Calculated properties

Task: estimate the DFT (r2SCAN) result for Ca2Mg2GeSi [P4mm] (at 300 K).
Answer: median mean free path Λ of thermal energy carriers 26 nm, median speed of heat-carrying phonons 3.2 km s⁻¹ and median relaxation time of heat-carrying phonons 7.6 ps

Task: estimate the DFT (r2SCAN) result for V₄AuGaC₂ [P-6m2].
Answer: room-temperature resistivity 25 μΩ·cm

Q: What does DFT (r2SCAN) give for Yb₂Si₂O₇ (YbDS) [C2/m]?
A: The energy above the convex hull is 0.0 meV per atom, the cohesive energy (E_coh) is 6.32 eV atom⁻¹, the calculated density is 6.14 g/cm3 and the formation energy E_f calculated with spin–orbit coupling (SOC) is -3.314 eV atom⁻¹.
As measured, Yb2Si2O7 (C2/m) has a density of 6010 kg/m³ (293 K).

Task: estimate the r²SCAN+rVV10 and r²SCAN result for CsBiSiS₄ [P2₁/c].
Answer: Fröhlich coupling constant α for electrons 2.67, electron polaron stabilization energy 62 meV, polaronic electron mass 1.1 m₀ and mean polar LO phonon energy 23 meV